Calculated properties

We ran vdW-DF-C09 on HfRh$_{2}$Zn [Immm, #71] and found that its near-Fermi-level density of states (DOS, window half-width ≈ 0.4 eV) is 0.288 states/eV per atom.
When CaTiPt$_{2}$Ga [I-4m2, #119] is calculated with r²SCAN, the calculated density is 9.514 g/cm³, the mean nearest-neighbour distance is 2.689 Å, the a-axis length is 4.066 Å, the cell length c is 11.57 Å and the average distance from the Ga site to its 4 nearest neighbors is 2.570 Å.